First-principles data

When Fm-3m Rb2O(111) on P3221 SiO2(01-11), fit 2 is calculated with r2SCAN+rVV10, the shortest distance across is 1.57 Å. We ran r2SCAN+rVV10 on a SrAg₅(0001) [P6/mmm]/GaSe(0001) [P6₃/mmc] stack and found that its shortest distance across is 2.81 Å and its interface dipole is -0.250 eV. When a C(0001) [P6₃/mmc]/In₄Se₃(010) [Pnnm] stack is calculated with r2SCAN+rVV10, the shortest distance across is 3.43 Å and the interface dipole is -0.351 eV. When a Mo₅Ge₃(101) [I4/mcm]/Ta₂O₅(100) [C2/c] stack is calculated with r2SCAN+rVV10, the shortest distance across is 2.10 Å and the interface dipole is -0.555 eV. When a SrSn(010) [Cmcm]/GaPO₄(101̄2) [P3₁21] stack is calculated with r2SCAN+rVV10, the shortest distance across is 2.37 Å and the interface dipole is -5.08 eV. When a NbP(101) [I4₁md]/BaPbO₃(001) [Imma] stack is calculated with r2SCAN+rVV10, the shortest distance across is 1.92 Å and the interface dipole is -0.672 eV. We ran r2SCAN+rVV10 on a NiAl(110) [Pm3̄m]/ZrMo₂O₈(001) [C2/c] stack and found that its shortest distance across is 1.88 Å and its interface dipole is -0.151 eV. When a Ba₂ZrO₄(110) [I4/mmm]/Si₂N₂O(100) [Cmc2₁] stack, fit 2 is calculated with r2SCAN+rVV10, the shortest distance across is 1.63 Å. When P6/mmm ZrB2(10-11) on F-43m TaRuSb(110) is calculated with r2SCAN+rVV10, the shortest distance across is 2.29 Å and the interface dipole is -0.224 eV. When P6/mmm SrPd5(0001) on R-3c LaAlO3(0001) is calculated with r2SCAN+rVV10, the shortest distance across is 2.06 Å and the interface dipole is 1.11 eV. We ran r2SCAN+rVV10 on Pmmn Cu3Al(100) on P63/mmc InSe(0001) and found that its shortest distance across is 2.47 Å and its interface dipole is 0.452 eV. We ran r2SCAN+rVV10 on Pm-3m Pd3Sn(111) on R-3 ZnPtF6(01-12) and found that its shortest distance across is 2.31 Å and its interface dipole is -1.77 eV. We ran r2SCAN+rVV10 on an Al(100) [Fm3̄m]/BeO₂H₂(001) [P2₁2₁2₁] stack and found that its shortest distance across is 1.93 Å and its interface dipole is 1.70 eV. When R3m NiS(02-21) on I4/mmm Ba2ZrS4(001) is calculated with r2SCAN+rVV10, the shortest distance across is 2.19 Å and the interface dipole is 1.83 eV. We ran r2SCAN+rVV10 on Fm-3m Cu(100) on I41/a CaWO4(101), fit 3 and found that its shortest distance across is 2.08 Å and its interface dipole is 1.46 eV. When Im-3m W(111) on P-4m2 AlGaAs2(100) [zincblende (110)], fit 4 is calculated with r2SCAN+rVV10, the shortest distance across is 2.53 Å and the interface dipole is -0.173 eV.